Calculations on the (101) surface of Rh2Si (Pnma) (outer planes as cut: Rh/Rh/Si/Si at depths of 0.0/0.2/0.5/1.5 Å, axes: 5.5 × 3.9 × 7.4 Å) with r2SCAN+rVV10//rev-vdW-DF2 (remark: not checked against measurements) yield an electron work function of 4.59 eV.

Calculations on In/Ru(0001) surface alloy with 0.25 ML In in the top layer with RPBE (remark: the added element's arrangement is assumed) yield an electron work function of 4.40 eV.

Calculations on the (7 5 -1) face of copper (#225) (unreconstructed, vicinal to (110)) with LDA on rescaled PBEsol geometries (remark: not checked against measurements) yield an electron work function of 4.72 eV.